Computed values

Within r²SCAN, Ca2 Ge1 O4 (space group P2₁/c, monoclinic) is found to have a mean first-shell distance at the Ca site of 2.485 Å.
As3 Ca6 P1 (space group Cm, monoclinic) was studied in GGA-PBEsol, where its mean first-shell distance at the Ca site equals 3.274 Å.